At the r2SCAN+rVV10 level, neutral B(i) in B2 PdCa (32-atom supercell, Ca-rich conditions) shows a defect formation energy of 1.52 eV. According to SCAN+rVV10, neutral S(Sb) (next to 3 S and 3 Te) in ordered GeSb2S1.5Te2.5 (Cm, #8) (42-atom host supercell, chemical potentials taken from the elemental phases) (remark: doubtful: it includes the strain energy of another functional's geometry) has a defect formation energy of 1.27 eV. According to r2SCAN, neutral H(i) in NbTiBa2O6 (Fm-3m, #225) (30-atom host supercell, chemical potentials taken from the elemental phases) has a defect formation energy of 1.94 eV. According to r2SCAN+rVV10, neutral Vac(Pd) in AlGaPdRu (Pmmm, #47) (32-atom host supercell, chemical potentials taken from the elemental phases) has a defect formation energy of 1.48 eV. According to HSE06, neutral Ca(i) in LaMg8Ca3 (R3m, #160) (48-atom host supercell, chemical potentials taken from the elemental phases) (remark: doubtful: it includes the strain energy of another functional's geometry) has a defect formation energy of 2.59 eV. According to HSE06, a neutral Ag vacancy (site 3 of 5) in Ag12Zn3Ga (P4/mmm) (32-atom cell, from the pure elements) (remark: doubtful: it includes the strain energy of another functional's geometry) has a defect formation energy of 0.57 eV. At the rVV10 level, a neutral Ti-on-Hf antisite (site 1 of 2) in Hf2TiSnS8 (P3m1) (36-atom cell, from the pure elements) shows a defect formation energy of 0.88 eV. According to r2SCAN, neutral Vac(Sn) in SnAu4Sr (F-43m, #216) (24-atom host supercell, chemical potentials taken from the elemental phases) (remark: doubtful) has a defect formation energy of 0.19 eV. According to r2SCAN+D4, neutral As(i) in Ga3In4PAs6 (P1, #1) (28-atom host supercell, chemical potentials taken from the elemental phases) (remark: doubtful: it includes the strain energy of another functional's geometry) has a defect formation energy of 2.78 eV. At the PBEsol level, neutral Vac(Nb) (site 1 of 2) in ordered Hf0.5Ti0.5NbO4 (Pm, #6) (24-atom host supercell, chemical potentials taken from the elemental phases) shows a defect formation energy of 6.31 eV. According to PBEsol, a neutral O vacancy in RaFeTeO6 (P312) (27-atom cell, from the pure elements) (remark: doubtful: the cell isn't fully relaxed) has a defect formation energy of 2.60 eV. According to PBEsol, neutral Nb(i) in In2AgNb (P4/mmm, #123) (32-atom host supercell, chemical potentials taken from the elemental phases) has a defect formation energy of 4.58 eV.